DFT results

## TaNbRu<sub>2</sub> (P4/mmm), biaxially strained by +1.5% in the (001) plane
PET-OMAD-S (machine-learned potential) results
volume per atom: 16 A^3/atom

## Sm<sub>2</sub>YCdZn<sub>4</sub> (R-3m), under uniaxial strain of -2% in the [0001] direction
DFT (PBE) results
theoretical E<sub>gap</sub>: 0.0 eV

## HfZrGe<sub>2</sub>O<sub>8</sub> (I-4), -1.5% uniaxial deformation along [110], cell otherwise fixed
DFT (PBE) results
ΔE vs. the undeformed cell: 3.117 meV per atom
uniaxial stress (+ tensile, − compressive): -5.788 GPa

## Cd<sub>4</sub>S<sub>3</sub>Se (P3m1)
DFT (PBEsol) results
theoretical E<sub>gap</sub>: 0.7 eV

## Re3S4Se2, sheet
SCAN results
density of states N(E) averaged over approximately E<sub>F</sub> ± 0.2 eV: 0.355 states/eV per atom

## BiSb<sub>3</sub>S<sub>2</sub>Te<sub>4</sub> (R3m)
PET-OMat-S+D3(BJ) (machine-learned potential) results
bulk modulus B<sub>0</sub>: 36 GPa

## Pb5CdTe6 (C2/m), +1.5% uniaxial strain along [010]
DFT (PBE) results
ΔE vs. the undeformed cell: 1.027 meV per atom
uniaxial stress (+ tensile, − compressive): 0.640 GPa

## MgHgS<sub>2</sub> (R3m), biaxially strained by -1.5% in the (0001) plane
DFT (r2SCAN) results
softest optical mode frequency at q = 0 (negative if unstable): 44.46 cm-1

## TaVMoO<sub>8</sub> (P1), P1 chemical order, 100% hetero-pairs
DFT (r2SCAN) results
volume per atom: 13 A^3/atom

## Sn5S9Se, sheet, +2% biaxial strain in its plane
DFT (PBEsol) results
average nearest-neighbor distance ⟨d<sub>NN</sub>⟩: 2.593 Å
vertical distance between the top and bottom atoms: 3.140 Å
shortest Se–neighbor distance in the first coordination shell: 2.698 Å
maximum first-shell Se–neighbour separation r<sub>max</sub>: 2.715 Å

## TiTaN<sub>2</sub> (P3m1), biaxially strained by +2.4% in the (0001) plane
DFT (PBE) results
density of states N(E) averaged over approximately E<sub>F</sub> ± 0.2 eV: 0.661 states/eV per atom
average v<sub>F</sub>: 2.968 10⁵ m/s

## HfGeSi<sub>4</sub>N<sub>8</sub> (Pm), biaxially strained by -2.4% in the (001) plane
GFN1-xTB (tight binding) results
volume per atom: 12 A^3/atom